## Ca3Mg2NbO6 (space group C2)
OFR2 results
density of states within about 0.4 eV of the Fermi level: 0.428 states/eV per atom

## indium arsenide (InAs) (space group P4_2/mnm), (001) slab, 6.5 Å thick
rSCAN results
electron affinity: 4.72 eV
measured: InAs (zincblende, F-43m): electron affinity = 4.9 eV (298 K)

## Cs2CuAuCl2Br4 (space group I4/mmm), neutral Br vacancy, 30-atom cell
DFT (r2SCAN) results
mean outward shift of the defect site's first shell of neighbours: 0.034 Å
largest shift of a host atom: 0.380 Å

## MgLaRu (space group P-62m)
DFT (PBEsol) results
formation energy: -0.12 eV/atom

## BiNiF6 (space group R-3)
r2SCAN+rVV10 results
remark: doubtful
spin polarisation near the Fermi level: -26.29 %

## Ge4Si11C (space group Cm), neutral silicon vacancy (V_Si) (site 7 of 11), pure-element reservoirs, 32-atom supercell
hybrid DFT (HSE06) results
remark: doubtful: it includes the strain energy of another functional's geometry
formation energy: 3.16 eV

## Sc2TiSnN (space group P4/mmm), In substituting for Sc, 1 in 12
DFT (r2SCAN) results
substitution energy: 3.55 eV

## Ni5As2(110) (space group Ibam), 10.3 Å thick
DFT (r2SCAN) results
work function: 4.60 eV

## Ba2Pd4AuSb3 (space group P-4m2), neutral palladium vacancy (V_Pd) (site 1 of 3), pure-element reservoirs, 30-atom supercell
DFT (r2SCAN) results
formation energy: 1.07 eV

## Fr4HfTe4(110) (space group I-42m), 21.9 Å thick
MS0 results
electron affinity: 1.52 eV

## TaNb2C3(100) (space group P4/nmm), 9.4 Å thick
PET-OMAD-S (machine-learned potential) results
surface energy: 3.29 J/m2

## Hf6NiSe2 (space group P31m), neutral hafnium vacancy (V_Hf) (11-fold site), supercell size: 27 atoms
hybrid DFT (HSE06) results
density of states within about 0.4 eV of the Fermi level: 0.472 states/eV per atom

## Zr2MoB6(10-10) (space group P6/mmm), 4.6 Å thick
r2SCAN+SOC results
remark: doubtful: it includes the strain energy of another functional's geometry
surface energy: 2.79 J/m2

## In3GaO6 (space group R-3), Zn substituting for Ga (site 2 of 2), 1 in 4
DFT (r2SCAN) results
substitution energy: 3.23 eV

## Mo2Ru5(0001) (space group R-3m), 15.5 Å thick
DFT (r2SCAN) results
surface energy: 1.89 J/m2

## In3Ga2AlN6 (space group P2), neutral nitrogen vacancy (V_N) (next to 1 Al, 1 Ga and 2 In), pure-element reservoirs, 24-atom supercell
optPBE-vdW results
remark: doubtful: it includes the strain energy of another functional's geometry
formation energy: 2.60 eV

## InGaTe (space group P3m1), (11-20) surface, 4.2 Å film
DFT (r2SCAN) results
computed band gap: 0.53 eV

## rock-salt indium monoselenide, ruthenium-for-indium substitution (Ru_In), site fraction 1/16
r2SCAN+SOC results
density of states within about 0.4 eV of the Fermi level: 0.373 states/eV per atom

## Fe5Co4(110) (space group I4/mmm), 11.9 Å thick
EAM (force field) results
surface energy: 1.69 J/m2

## WRh8(110) (space group I4/mmm), 11.4 Å thick
DFT (PBEsol) results
density of states within about 0.2 eV of the Fermi level: 1.200 states/eV per atom

## ordered AlP0.75As0.25 (space group P3m1)
PET-OMat-S+D3(BJ) (machine-learned potential) results
shear modulus (Hill average): 43.47 GPa
Young's modulus (Hill average): 111.4 GPa
elastic constant C11: 148.7 GPa
elastic constant C12: 63.27 GPa
elastic constant C13: 42.36 GPa
elastic constant C33: 172.4 GPa

## Ta2RuSi2 (space group C2/m), arsenic-for-silicon substitution (As_Si), site fraction 1/12
r2SCAN+SOC results
computed gap between filled and empty levels: 0.000 eV

## Ce2NiGa10 (space group I4/mmm), neutral gallium vacancy (V_Ga) (site 2 of 4), supercell size: 26 atoms
DFT (PBEsol) results
largest spin moment on one atom: 0.666 μB

## NbOCl2Br (space group C2), tellurium-for-bromine substitution (Te_Br), site fraction 1/6
rVV10 results
remark: doubtful
computed widest gap near the Fermi level: 0.660 eV